* Ca2Ag3AsO6 [C2/m, monoclinic], electron transport: r2SCAN with spin–orbit coupling Seebeck coefficient at 300 K and a carrier concentration of 1e+18 cm⁻³ -412 uV/K, Seebeck coefficient at 300 K and a carrier concentration of 1e+19 cm⁻³ -221 uV/K, Seebeck coefficient at 300 K and a carrier concentration of 1e+20 cm⁻³ -74 uV/K
* PbFCl-type ZrOS, hole transport: HSE06 with spin–orbit coupling Seebeck coefficient at 300 K and a carrier concentration of 1e+18 cm⁻³ 438 uV/K, Seebeck coefficient at 300 K and a carrier concentration of 1e+19 cm⁻³ 250 uV/K, Seebeck coefficient at 300 K and a carrier concentration of 1e+20 cm⁻³ 116 uV/K, Seebeck coefficient at 300 K and a carrier concentration of 1e+21 cm⁻³ 34 uV/K
* MgPdF6 [P-31c, trigonal], hole transport: r2SCAN with spin–orbit coupling (remark: The holes are so heavy that they may hop rather than move in bands, which the calculation assumes) Seebeck coefficient at 300 K and a carrier concentration of 1e+18 cm⁻³ 788 uV/K, Seebeck coefficient at 300 K and a carrier concentration of 1e+19 cm⁻³ 589 uV/K, Seebeck coefficient at 300 K and a carrier concentration of 1e+20 cm⁻³ 391 uV/K, Seebeck coefficient at 300 K and a carrier concentration of 1e+21 cm⁻³ 192 uV/K
* GeAs2O7 [P-1, triclinic], electron transport: r2SCAN with spin–orbit coupling Seebeck coefficient at 300 K and a carrier concentration of 1e+18 cm⁻³ -390 uV/K, Seebeck coefficient at 300 K and a carrier concentration of 1e+19 cm⁻³ -201 uV/K, Seebeck coefficient at 300 K and a carrier concentration of 1e+20 cm⁻³ -62 uV/K
* MgAl10O16 [R3m, rhombohedral], hole transport: HSE06 with spin–orbit coupling Seebeck coefficient at 300 K and a carrier concentration of 1e+18 cm⁻³ 740 uV/K, Seebeck coefficient at 300 K and a carrier concentration of 1e+19 cm⁻³ 541 uV/K, Seebeck coefficient at 300 K and a carrier concentration of 1e+20 cm⁻³ 343 uV/K, Seebeck coefficient at 300 K and a carrier concentration of 1e+21 cm⁻³ 147 uV/K
* Zr2Ni2AlSb [I-42d], holes: HSE06 with spin–orbit coupling Seebeck coefficient at 300 K and a carrier concentration of 1e+18 cm⁻³ 665 uV/K, Seebeck coefficient at 300 K and a carrier concentration of 1e+19 cm⁻³ 468 uV/K, Seebeck coefficient at 300 K and a carrier concentration of 1e+20 cm⁻³ 284 uV/K, Seebeck coefficient at 300 K and a carrier concentration of 1e+21 cm⁻³ 133 uV/K
* Sr3Al2Ge4 [C2/m, monoclinic], electron transport: HSE06 with spin–orbit coupling Seebeck coefficient at 300 K and a carrier concentration of 1e+18 cm⁻³ -2 uV/K, Seebeck coefficient at 300 K and a carrier concentration of 1e+19 cm⁻³ -36 uV/K, Seebeck coefficient at 300 K and a carrier concentration of 1e+20 cm⁻³ -55 uV/K, Seebeck coefficient at 300 K and a carrier concentration of 1e+21 cm⁻³ -44 uV/K
* CaCuAsO4 [Imma, orthorhombic], electron transport: HSE06 with spin–orbit coupling Seebeck coefficient at 300 K and a carrier concentration of 1e+18 cm⁻³ -447 uV/K, Seebeck coefficient at 300 K and a carrier concentration of 1e+19 cm⁻³ -253 uV/K, Seebeck coefficient at 300 K and a carrier concentration of 1e+20 cm⁻³ -92 uV/K, Seebeck coefficient at 300 K and a carrier concentration of 1e+21 cm⁻³ -21 uV/K